Al1 N1, carbon–boron complex (C$_{N}$–B$_{Al}$), charge 0, C1 but nearly Cs symmetry, atom: the defect's B, with 1 C and 3 N as neighbours / r2SCAN meta-GGA / single-atom spring constant k$_{max}$ along the stiffest direction with all other atoms clamped: 22.9 eV/Å² / middle eigenvalue of the on-site force-constant matrix with all other atoms held fixed: 12.4 eV/Å² / minimum principal value of the onsite force-constant tensor Φ$_{ii}$ (all other atoms clamped): 10.6 eV/Å²